Q: What does r²SCAN+rVV10 give for Cs₃Ni₂I₇ in No. 8?
A: The calculated energy band gap is 0.8 eV.

Task: estimate the r2SCAN result for ZnAlPSe in No. 55.
Answer: density 3.82 g/cm^3, energy relative to competing phases 60 meV atom⁻¹ and cohesive energy (E_coh) 3.48 eV/atom

Q: What does r2SCAN give for Ba₃MnO₄ in No. 225?
A: The calculated energy band gap is 0.2 eV.

Q: What does HSE06 with spin-orbit coupling give for Cd₄SiSe₆ in No. 9?
A: The HSE06 band gap including spin-orbit coupling is 1.73 eV, the HSE06 spin splitting at the valence band maximum is 5 meV, the HSE06 valence-band-edge Rashba constant is 0.14 eV Å, the fraction of the valence-band-edge spin texture along a single axis (HSE06) is 57 %, the HSE06 overall share of valence-band-edge spins along a single axis is 57 % and the spin splitting at the bottom of the conduction band with the HSE06 hybrid functional is 0.000 meV.
In the lab, it shows a band gap of 1.74 eV (single crystal, direct, photocurrent quantum yield spectra).

Task: estimate the r²SCAN+U result for NaCoFeO₃ in No. 9.
Answer: density 3.96 g/cm^3 and energy relative to competing phases 20 meV atom⁻¹

Task: estimate the r²SCAN+rVV10 result for CH₉P₂O₂N in No. 1.
Answer: enthalpy of formation -0.5 eV/atom

Task: estimate the r2SCAN result for L21 Fe₂TiSi.
Answer: net magnetic moment μ 0.0 Bohr magnetons per atom

Task: estimate the r2SCAN result for BaSi₇P₁₀ in No. 1.
Answer: enthalpy of formation -0.4 eV/atom

Task: estimate the r²SCAN+rVV10 result for Eu₃Br₅Cl in No. 44.
Answer: largest local moment 6.92 μB, magnetization 0.86 T and energetic preference for ferromagnetism over the lowest-lying alternative ordering 2 meV per magnetic atom

Q: What does r2SCAN give for TlMnTe2 in R-3m?
A: The largest local moment is 4.21 μB, the magnetization is 0.41 T, the abs(P(E_F)) is 85 % and the energetic preference for ferromagnetism over the lowest-lying alternative ordering is 70 meV per magnetic atom.

Q: What does r2SCAN give for KOCN in No. 160?
A: The electronic dielectric permittivity ε_el (r2SCAN meta-GGA) is 2.01.

Task: estimate the r²SCAN+U result for MnFe₂TcO₆ in No. 2.
Answer: calculated direct band gap 1.16 eV